1. monoclinic ZrO2(-111) hydroxylated to 4.5 bridged OH groups/nm², surface Zr atom (bonded to 6 O, and to O of the adsorbate; 1.3 Å below the adsorbate-free surface's top heavy atom) beside the adsorbed product of the step O-Hf(NMe2)3* + H2O → O-Hf(NMe2)2(OH)* + HNMe2 (earlier: Hf(NMe2)4 binds at O-H and loses NMe2 as HNMe2), θ = 0.75 nm⁻²: r2SCAN+rVV10 (remark: the product may have lower forms) smallest bond length d(Zr–O) 2.06 Å, d_max(Zr–O) 2.24 Å, length of the Zr-O bond to the adsorbed species 2.22 Å